Calculated properties

scheelite SrWO4 [I41/a] by r²SCANh → formation energy -2.87 eV per atom; vs experimental value: formation enthalpy = -398.3 kcal/mol (298 K)
YGaN2 [Pmc21] by r²SCAN → density 5.37 g/cm³, energy above competing phases 216 meV/atom, cohesive energy 5.22 eV/atom
BeGeAsP [Cc, no. 9] by r²SCAN+rVV10 → shear modulus 65 GPa, Young's modulus 155 GPa
double perovskite NbScSr2O6 [P2_1/c, no. 14] by DD-r²SCANH with spin-orbit coupling → excess of the least direct gap over the band gap by DD-r2SCANH 0.03 eV
RuIr4 intermetallic [I4/m, no. 87] by r²SCAN → shear modulus 246 GPa, Young's modulus 605 GPa
strontium magnesium phosphide (SrMg2P2) [P-3m1, no. 164] by PBEsol, with HSE06's band energies → acoustic phonons' share of the holes' resistance, to the nearest 5% 10 %, momentum relaxation time of holes 21 fs, hole mobility along c, where the crystal is tetragonal, trigonal or hexagonal 42 cm²/(V s), hole mobility from full matrix elements, along the best axis 48 cm²/(V s), size of the Seebeck coefficient with 10¹⁸ holes per cm³, by that model 490 μV/K, holes' density-of-states mass on HSE06's bands 1.18 mₑ
half-Heusler PdMgSb by Ziman's formula (on r²SCAN's electron-phonon coupling, with PBEsol's spin-orbit correction) → rise of the phonon-limited resistivity with temperature at 300 K in r2SCAN, with any correction for spin-orbit coupling 0.355 % per K
bismuth indium telluride (BiInTe) [Pbam, no. 55] by r²SCAN+rVV10 → formation energy -0.31 eV per atom
strontium zinc phosphide (SrZn2P2) [P-3m1, no. 164] by r²SCAN+rVV10 → volume 20.2 Å³ per atom
zinc-blende aluminum antimonide by r²SCAN → lattice thermal conductivity along a at 300 K by the Boltzmann equation in r2SCAN 61.38 W/(m K), lattice thermal conductivity along b at 300 K by the Boltzmann equation in r2SCAN 61.38 W/(m K), lattice thermal conductivity along c at 300 K by the Boltzmann equation in r2SCAN 61.38 W/(m K), free path beyond which half of the heat is carried at 300 K by the Boltzmann equation in r2SCAN 344.2 nm, mean lattice thermal conductivity with one isotope of each element at 300 K by the Boltzmann equation in r2SCAN 64.90 W/(m K), share of the heat-carrying phonons' scattering that is by four-phonon collisions at 300 K by the Boltzmann equation in r2SCAN 23.7 %; vs experimental value: thermal conductivity = 0.57 W/(cm K) (300 K, lattice part), thermal conductivity = 60 W/(m K) (298 K, undoped)
rock-salt BaO [Fm-3m] by r²SCAN, quasi-harmonic to first order → mean linear thermal expansion at 300 K by r2SCAN 15.2 10⁻⁶/K, mean linear thermal expansion from 300 to 1000 K by r2SCAN 15.7 10⁻⁶/K, mean Grüneisen parameter at 300 K by r2SCAN 1.86, thermal pressure coefficient at 300 K by r2SCAN 3.39 MPa/K; vs experimental value: linear thermal expansion coefficient = 12.8 10⁻⁶/K, Grüneisen parameter = 1.56
barium titanate [Amm2, no. 38] by DD-r²SCANH with spin-orbit coupling → calculated band gap 4.26 eV; vs experimental value: BaTiO3 (perovskite, P4mm): band gap = 3.3 eV (approximate)
Ga3Cu3SiSe8 [P-4, no. 81] by HSE06 → formation energy -0.61 eV per atom
Hf7N8 [P-1] by r²SCAN, with independent particles → film's extinction coefficient k at 365 nm 0.63, film's refractive index n at 365 nm 2.04
AlCuGeS4 [I-4, no. 82], gap: own, wavelength: 193, thickness: 500 by r²SCAN → calculated height of the onset of absorption above the band gap 0.26 eV, calculated Kane energy of the transition across the least direct gap 0.17 eV, refractive index at 193 nm 2.63, birefringence at 193 nm 0.160
Y3As2Te [P-3m1] by the Boltzmann equation for a metal (r²SCAN, scaled by Ziman's formula, with PBEsol's spin-orbit correction) → phonon-limited resistivity at 77 K by Ziman's formula in r2SCAN, with any correction for spin-orbit coupling 3.02 μΩ cm
manganese molybdenum oxide (Mn2Mo3O8) [P6_3mc, no. 186] by r²SCAN → magnetic moment 0.00 μB per atom
CaCu5-type Co5Gd by r²SCAN → largest atomic moment 7.30 μB, magnetisation 0.10 T, size of the spin polarisation at Fermi level 80 %, lead of parallel spins over the best other order -63 meV per magnetic atom; vs experimental value: saturation magnetisation = 0.363 T (CaCu5 type)
Ti6ON2 (2-1-11) surface [P-31m, no. 162] by r²SCAN → surface energy 1.88 J/m²
tantalum ruthenium boride (TaRuB) [Pmma, no. 51] by r²SCAN → shear modulus 155 GPa, Young's modulus 399 GPa
Mn3Ga2Al2 intermetallic [C2/m, no. 12] by time-dependent r²SCAN → main peak of electron energy loss by TDDFT 17.2 eV
ordered MgSe0.8S0.2 [Immm, no. 71] by r²SCAN → shear modulus 48 GPa, Young's modulus 117 GPa
Al4CON2 [Pmn2_1, no. 31] by r²SCAN, averaged at 300 K, over all directions → mean hole mass 1.38 mₑ
zinc beryllium oxide (ZnBeO2) [Pna2_1, no. 33], temperature: 300 by r²SCAN → lattice thermal conductivity in its best direction at 300 K by the Boltzmann equation in r2SCAN 24.19 W/(m K), mean lattice thermal conductivity with one isotope of each element at 300 K by the Boltzmann equation in r2SCAN 24.15 W/(m K), share of the heat-carrying phonons' scattering that is by four-phonon collisions at 300 K by the Boltzmann equation in r2SCAN 4.0 %, free path beyond which half of the heat is carried at 300 K by the Boltzmann equation in r2SCAN 209.0 nm, lattice thermal conductivity along a at 300 K by the Boltzmann equation in r2SCAN 20.74 W/(m K), lattice thermal conductivity along b at 300 K by the Boltzmann equation in r2SCAN 24.19 W/(m K)